Simulation summary

rev-vdW-DF2 gives the reaction Ru(C6H6)(chd)* → Ru(cyclo[CCHCHCHCHCH])(chd)* + H* on Ru(0001) precovered with 3.8 CO per nm² (1.59 nm² cell, chd: 1,3-cyclohexadiene) a d(C–H) at the transition state for the bond being cleaved of 1.57 Å, a modulus of the imaginary harmonic frequency of the transition structure on a rigid slab of 806 cm⁻¹, a Bader charge on the adsorbate in the transition state (net) of 0.00 e and a ΔZPE‡ (forward) of -0.14 eV.
rev-vdW-DF2 gives CHC* dissociation to C2* and H* on the Co/Si-terminated CoSi(100) surface with 13.7 preadsorbed Si atoms per nm² (A = 1.17 nm²) a d(C–H) at the transition state for the bond being cleaved of 1.88 Å, a modulus of the imaginary harmonic frequency of the transition structure on a rigid slab of 579 cm⁻¹, a Bader charge on the adsorbate in the transition state (net) of -2.44 e and a ΔZPE‡ (forward) of -0.17 eV.